{"compound": "Ba2ScIrO6", "space_group": "Fm-3m", "system": "neutral Ba interstitial, 30-atom cell, from the pure elements", "method": "DFT-PBEsol", "remark": "doubtful", "defect formation enthalpy ΔH_f [eV]": 7.1}
{"compound": "AgLaCdF₆", "space_group": "P6̄, hexagonal", "method": "DFT-HSE06", "m_e* [m_e]": 0.51}
{"compound": "Ag₂MnSiS₄", "space_group": "I4̄2m, tetragonal", "method": "SevenNet-0 (machine-learned potential)", "modulus of rigidity (Hill average) [GPa]": 10.95, "VRH-averaged elastic modulus E [GPa]": 30.62, "elastic stiffness constant C11 [GPa]": 56.27, "elastic stiffness constant C12 [GPa]": 43.21, "elastic stiffness constant C13 [GPa]": 45.59, "elastic stiffness constant C33 [GPa]": 75.15}
{"compound": "PtFeO₂", "system": "(112̄0) slab, ca. 8 Å thick, in the ordered crystal's own setting", "method": "DFT-HSE06", "mean density of states in a window of roughly ±0.2 eV centred on E_F [states/eV per atom]": 0.046, "spin polarisation near the Fermi level [%]": 15.00, "highest spin magnetic moment among all atomic sites [μ_B]": 3.828}
{"compound": "wurtz-stannite MgCu₂SiS₄", "system": "Cu-site Ag, 1 in every 8 substituted", "observed": "undoped MgCu2SiS4 (orthorhombic, Pmn21): band gap = 3.2 eV", "method": "DD-RSH-CAM", "calculated largest gap near E_F [eV]": 3.672, "calculated highest occupied to lowest unoccupied eigenvalue gap [eV]": 3.672}
{"compound": "VCrFe10Pd4", "space_group": "Cmmm", "method": "DFT-PBEsol", "remark": "doubtful", "mixing energy relative to CrFe₅Pd₂ and VFe₅Pd₂ in the I4/mmm structure [meV/atom]": 8.040, "Hill-averaged Poisson ratio": 0.334, "aggregate compressional wave velocity V_P [km s⁻¹]": 5.650, "polycrystalline transverse sound velocity [km s⁻¹]": 2.823, "θ_D^el [K]": 410.4}
{"compound": "Ag2HgGeTe4", "space_group": "I-42m", "method": "DFT-r2SCAN", "a-axis lattice constant [angstrom]": 6.376, "c lattice constant [angstrom]": 12.71, "density ρ [g cm⁻³]": 6.424, "avg. NN distance r_NN [angstrom]": 2.695, "minimum atomic pair distance r_min [angstrom]": 2.628}
{"compound": "CoAu₂Cu₃Sn₆", "space_group": "P3m1, trigonal", "system": "neutral vacancy on the Cu sublattice (next to 1 Au, 1 Cu and 6 Sn), periodic cell with 36 atoms", "method": "HISS", "mean density of states in a window of roughly ±0.4 eV centred on E_F [states/eV per atom]": 0.332}